Simulation summary

- p(2×2)-reconstructed Si(100) slab (initially adsorbate-free, tilted dimers) with F added at a surface density of 13.5 nm⁻², recoil ejection of F from the surface, topmost F, bonded to 1 surface Si atom, initial velocity along the outward normal, 1.18 nm² supercell, T = 0 K: PBEsol on r2SCAN geometries (remark: the same calculation in r2SCAN missed its lab check on differences between elements' cohesive energies) unrelaxed removal energy of neutral F (all atoms fixed) 6.10 eV